{"formula": "Ba3SrO4", "sg": "Pm-3m", "xc": "r2SCAN", "net magnetic moment μ [μB per atom]": 0.00}
{"formula": "Tl2CeCu2Se4", "sg": "C2/m", "xc": "r2SCAN", "net magnetic moment μ [μB per atom]": 0.00}
{"formula": "L12 NiPt3", "sg": "Pm-3m", "xc": "r2SCAN", "net magnetic moment μ [μB per atom]": 0.00}
{"formula": "MoRuBe", "sg": "Ima2", "xc": "r²SCAN+rVV10", "net magnetic moment μ [μB per atom]": 0.00}
{"formula": "Sr3ReN4", "sg": "Fmm2", "xc": "r2SCAN", "net magnetic moment μ [μB per atom]": 0.00}
{"formula": "Cd4OS3", "sg": "Pmn21", "xc": "r2SCAN", "net magnetic moment μ [μB per atom]": 0.00}
{"formula": "Ag4(SeO4)Te", "sg": "P2_13", "xc": "r2SCAN", "net magnetic moment μ [μB per atom]": 0.00}
{"formula": "Ca2AgCoN2", "sg": "Pmmm", "xc": "r2SCAN", "net magnetic moment μ [μB per atom]": 0.00}
{"formula": "Sc4ZrN4", "sg": "R-3m", "xc": "r2SCAN", "net magnetic moment μ [μB per atom]": 0.00}
{"formula": "Y4Si2O7S3", "sg": "I41/amd", "xc": "r2SCAN", "net magnetic moment μ [μB per atom]": 0.00}
{"formula": "Ti2BN", "sg": "Cmcm", "xc": "r²SCAN+rVV10", "net magnetic moment μ [μB per atom]": 0.00}
{"formula": "Hf4BN2", "sg": "C2/m", "xc": "r2SCAN", "net magnetic moment μ [μB per atom]": 0.00}